Simulation summary

1. Ni₂Zr₃CoSi₃ (space group P3m1): PBE lattice parameter along the a axis 3.964 Å, unit-cell parameter c 11.10 Å, theoretical density 5.873 g/cc, average nearest-neighbor distance ⟨dNN⟩ 2.476 Å
2. SiIn (space group P6₃mc): PBE lattice parameter along the a axis 4.063 Å, unit-cell parameter c 7.672 Å, theoretical density 4.327 g/cc, average nearest-neighbor distance ⟨dNN⟩ 2.588 Å
3. Au₂GeCO (space group Amm2): PBEsol (remark: doubtful) lattice parameter along the a axis 10.96 Å, cell parameter along the b axis 2.576 Å, unit-cell parameter c 10.11 Å
4. ScAlN2 (space group R-3m), +2% uniaxial strain along [11-20]: r2SCAN lattice parameter along the a axis 3.039 Å, unit-cell parameter c 14.72 Å, theoretical density 4.177 g/cc, average nearest-neighbor distance ⟨dNN⟩ 2.088 Å, shortest center-to-vertex distance in the N coordination polyhedron 2.055 Å, maximum first-shell bond length around nitrogen 2.216 Å